Simulation summary

Formula & Symmetry & Method & Remark & E_mix (ref. YScZnIn and LaScZnIn, both P42/mmc) [meV/atom] \\
\hline
In2Zn2Sc2YLa & P-4m2 & PBEsol+SOC & doubtful: it includes the strain energy of another functional's geometry & -2.977 \\